DFT results

| Formula | Space group | Method | Result |
|---|---|---|---|
| yttrium indium germanide (Y3InGe2) | No. 62 | r2SCAN meta-GGA | nearest neighbours (In–Ge) 2.70 Å; nearest neighbours (Y–Ge) 2.81 Å |
| Ca3Au3In intermetallic | No. 12 | r2SCAN meta-GGA | nearest neighbours (Au–In) 2.72 Å; nearest neighbours (Au–Au) 2.78 Å; nearest neighbours (Ca–Au) 3.07 Å |
| wolframite-type MnMoO4 | P2/c | r²SCAN+U | nearest neighbours (Mo–O) 1.78 Å; nearest neighbours (Mn–O) 2.08 Å |
| calcium nickel antimonide (CaNi2Sb2) | No. 12 | r2SCAN meta-GGA | nearest neighbours (Ni–Sb) 2.48 Å; nearest neighbours (Ca–Sb) 3.24 Å |
| Sc5Co4Rh intermetallic | No. 123 | r2SCAN meta-GGA | nearest neighbours (Sc–Co) 2.72 Å; nearest neighbours (Sc–Rh) 2.77 Å |
| cesium sodium copper chloride (CsNa4Cu3Cl12) | No. 204 | r²SCAN+rVV10 | nearest neighbours (Cu–Cl) 2.24 Å; nearest neighbours (Na–Cl) 2.74 Å; nearest neighbours (Cs–Cl) 3.66 Å |
| indium uranium tin chloride (In2USnCl8) | No. 2 | r²SCAN+rVV10 | nearest neighbours (U–Cl) 2.57 Å; nearest neighbours (Sn–Cl) 2.77 Å; nearest neighbours (In–Cl) 2.83 Å |
| Tl2MgSnS4 | I-42m | r²SCAN+rVV10 | nearest neighbours (Sn–S) 2.41 Å; nearest neighbours (Mg–S) 2.49 Å; nearest neighbours (Tl–Tl) 3.27 Å |
| Y8Zn2Ga | C2/m | r2SCAN meta-GGA | nearest neighbours (Y–Zn) 2.84 Å; nearest neighbours (Y–Ga) 3.05 Å |
| lead magnesium bromide (Pb3MgBr8) | No. 166 | r²SCAN+rVV10 | nearest neighbours (Mg–Br) 2.72 Å; nearest neighbours (Pb–Br) 3.00 Å |
| ZrHf3C2Te2 | No. 156 | r2SCAN meta-GGA | nearest neighbours (Hf–C) 2.32 Å; nearest neighbours (Zr–C) 2.37 Å; nearest neighbours (Hf–Te) 2.94 Å |
| Au4La2Ge3Sb | No. 115 | r2SCAN meta-GGA | nearest neighbours (Au–Ge) 2.48 Å; nearest neighbours (Au–Sb) 2.77 Å; nearest neighbours (La–Ge) 3.38 Å |